At the MS-B86bl level, rock-salt SnTe shows a total energy with respect to the I4/mmm structure of -66.39 meV atom⁻¹.
According to DFT-LDA, WZnAl2 [I-4m2] (remark: doubtful: it includes the strain energy of another functional's geometry) has a total energy with respect to the I4/mmm structure of 26.80 meV atom⁻¹.